Computed values

Within r2SCAN+rVV10, tetragonal Hf$_{0.5}$Zr$_{0.5}$O$_{2}$:Sc,Mo (P42/nmc, 12.5% Sc and 6.25% Mo relative to all cations) (fully relaxed, single Hf$_{13}$Zr$_{13}$Sc$_{4}$Mo$_{2}$O$_{64}$ SQS) is found to have a mean Born effective charge on Sc atoms of 4.05 e, a mean Born effective charge on Hf atoms of 5.35 e, a mean Born effective charge on Zr atoms of 5.44 e, a mean Born effective charge on Mo atoms of 6.03 e and a mean Born effective charge on O atoms of -2.63 e.